Calculated properties

## OH-terminated α-cristobalite SiO₂(101) with 4.9 OH nm⁻² as single silanols, reaction O-Si(SiCl3)Cl2* + glycol → O-Si(SiCl3)Cl(OCH2CH2OH)* + HCl (co-reactant's ligand exchange; following O-H* + Si2Cl6 → O-Si(SiCl3)Cl2* + HCl; the grafted Si is bonded to one O of the surface; SiCl3 = trichlorosilyl), 1.63 nm² supercell
HSE06-D3(BJ)//r²SCAN+rVV10 results
energy of the slab's lowest unoccupied state relative to the vacuum level after reaction and removal of any gas-phase product: -1.18 eV